fcc Cu(111) / 7 atomic planes of Ta-terminated rock-salt TaN(111) / 4 atomic planes of hcp Ru(0001) / fcc Cu(111) junction, listed from the bottom up, matched at 13:9:12:13 surface cells, strained by up to 1.6%, each crystal's close-packed rows turned from the last one's by 14° then 30° then 16°, the two leads aligned
functional: LAK + Landauer transport
remark: the same calculation in r2SCAN missed its lab check on sharp joins of pure metals; an idealized interface; a lower structure may exist
resistance-area product: 2.67 fΩ m²
⟨R⟩, average electron reflection probability: 74.8 %
Landauer conductance per unit cross-sectional area: 0.2803 ×10¹⁵ S/m²

the reaction CHNH2* → CHNH* + H* on Sc/Si-terminated ScSi(010) (axes c < a < b)
functional: r2SCAN+rVV10//rev-vdW-DF2
remark: the same calculation in rev-vdW-DF2 missed its lab check
energy barrier for the surface reaction from the adsorbed initial state: 0.89 eV

Al(111) with one Al atom 2.4 Å below the surface replaced by Pt
functional: BEEF-vdW on rescaled rev-vdW-DF2 geometries
remark: the same calculation in rev-vdW-DF2 missed its lab check on pure metals
substitutional energy of Pt at the Al site (μ_Pt and μ_Al from the pure solids): -1.75 eV

O-decorated coherent Rh(111)/Ru(0001) interface, interfacial solute density of one atom per 0.75 nm², 1:1 surface cells in coincidence at 0°, ruthenium layer strained by -0.6% and -0.6%
functional: DFT-PBEsol
remark: the same calculation in r2SCAN missed its lab check; an idealized interface, with no sites tried inside the Ru; the conductor would break within itself first
Rice-Wang embrittlement energy per solute atom, signed negative for embrittlers and positive for cohesion enhancers, solute ending up on the Rh fracture surface: -3.37 eV

N dangling bond (backed by three Ga) near the interface of SiO2 on the polar faces of GaN, 1.0 Å into the GaN from interface 2, the N face, (000-1), of GaN against SiO2, total charge 0, reaction: N• + H2 → N-H + H
functional: DFT-r2SCAN
remark: one path at one site in one model; the reactants have a lower arrangement; not checked against measurements
E_IS − E(DB⁰) − E(H2, gas): 0.72 eV

β-Si3N4(0001) with respective NH2 and NH surface densities of 6.0 and 6.0 nm⁻², reaction N-H* + SiH3(NMe2) → N-SiH3* + HNMe2 (first ligand exchange), in-plane supercell area of 1.50 nm²
functional: r2SCAN+rVV10
TS bond length of the new H-N bond: 1.23 Å
TS bond length of the new Si-N bond: 2.03 Å
TS bond length of the scissile N-H bond: 1.35 Å
TS bond length of the scissile Si-N bond: 1.90 Å
lower bound for the imaginary frequency ν‡ at the saddle point: 1189 cm-1

Mo (110), bare, reaction [C5H7O2]* + Mo(C6H6)2 → [C5H7O2]Mo(C6H6)* + C6H6 at a full inhibitor layer of acetylacetone (enol) (bound by Hacac → C5H7O2* + ½ H2; 3.3 per nm²), less one molecule per cell,, A = 1.54 nm² per cell
functional: optB88-vdW//r2SCAN+rVV10
remark: not checked against measurements; from a constrained structure, not a true saddle; the constraint may raise the top
ΔE‡ (from the adsorbed state): 2.49 eV

low-density amorphous structure of InGaZnO4 at 4.75 grams per cubic centimetre, O vacancy holding one H (charge 0; as H on metal; the missing O was bonded to 2 In and 1 Ga; nearest metals Ga at 1.7 Å, In at 2.7 Å, Zn at 3.3 Å, Ga at 3.3 Å and In at 3.4 Å)
functional: HSE06 on r2SCAN geometries
remark: not checked against measurements; a learned potential made the glass
RMS field spread σ_B of the whole In, Ga and H EPR hyperfine pattern about its center of gravity: 743.6 mT
rms EPR linewidth ΔB_rms (whole pattern, In, Ga and H hyperfine structure, top-contributing nucleus left out): 9.8 mT
participation ratio (PR) of the spin density as a fraction of a roughly 170-atom cell: 0.016

adsorbed NO on Si-terminated CoSi2(111) carrying 2.7 pre-adsorbed O per nm², in-plane cell area 1.12 nm²
functional: rev-vdW-DF2
remark: this method missed its lab check on clean surfaces; the surface itself rearranges
E_ad (negative = bound): -2.30 eV
E_ads − E_ads(clean surface), positive if weaker: -0.56 eV

free pair of neutral sodium and zirconium atoms, energies in the center-of-mass system, collision at zero impact parameter, lowest state found
functional: scalar-relativistic LDA
remark: not checked against measurements
internuclear separation at closest approach for E = 1000 eV: 0.4826 Å
internuclear separation at closest approach for E = 3000 eV: 0.3152 Å

ZrO2:Sc (Pca2₁, 6.25% cation-site substitution, 1.56% of O sites vacant for charge balance), (111) thin film, in-plane biaxial strain +2%, one Zr30Sc2O63 quasirandom supercell, homogeneous ferroelectric switching along the polar/spacer layer-exchange path
functional: r2SCAN+rVV10
V_TS per cation: 34.36 Å³
calculated band gap E_g (at the transition state): 4.2 eV

gaseous As2H4, name: diarsane
functional: r2SCAN-D4//ωB97X-D3(BJ)
remark: this method's mean absolute error is over its lab check's limit
vertical ionization energy: 8.96 eV